First-principles data

α-cristobalite SiO2(101) with 4.9 single silanols per nm², reaction O-SiMe2(NMe2)* + H → O-SiMe2* + HNMe2 (ligand's removal by a hydrogen atom; following O-H* + SiMe2(NMe2)2 → O-SiMe2(NMe2)* + HNMe2; the grafted Si is bonded to one O of the surface), 1.63 nm² cell
functional: r2SCAN+rVV10
remark: not checked against measurements; the saddle covers only part of the step
activation barrier from the adsorbed state: 0.16 eV
ΔE‡ measured from the infinitely separated reactants: 0.07 eV
activation energy of the reverse reaction starting from the adsorbed products: 0.02 eV
overall energy barrier including desorption (largest rise from any state to a later one): 0.46 eV

α-AlF$_{3}$(01$\bar{1}$2) at the pentacoordinated surface site, reaction Al* + 3 F* + 3 Ga(NMe2)3(g) → Al vacancy + Al(NMe2)3(g) + 3 GaF(NMe2)2(g) at a top Al atom (originally bonded to 5 F), 1.92 nm² cell
functional: RPBE//r2SCAN+rVV10
remark: r2SCAN+rVV10 missed its lab check on which materials etch
ΔE$_{overall}$ per atom removed: 3.89 eV